{"compound": "ZrC", "space_group": "No. 225", "system": "dissolved Na, chemical potentials bounded by the elemental phases or spontaneous vacancy formation, competing compounds not considered", "method": "RPBE on r2SCAN geometries", "remark": "the same calculation in r2SCAN missed its lab check", "Q (V_Zr mechanism, equilibrium, Zr-rich, from the most stable site) [eV]": 8.91, "equilibrium activation energy Q for diffusion via Zr vacancies in the C-rich limit, measured from its lowest-energy site [eV]": 8.03}